compound  system  method  remark  ¹⁷O quadrupole coupling constant (C_Q) [MHz]
a-InGaZnO4  O atom (bonded to 1 In, 2 Ga and 1 Zn at 1.86 to 2.29 Å), quenched structure 5, no defects  LAK on r²SCAN geometries  such values missed their lab check; a learned potential made the glass  -3.21